Formula	Symmetry	Method	Remark	Formation energy referenced to the I-42d phases of BaGeP2 and BaGeAs2 [meV per atom]
Ba2Ge2As3P	C2	r2SCAN+D3(BJ)	doubtful: it includes the strain energy of another functional's geometry	1.511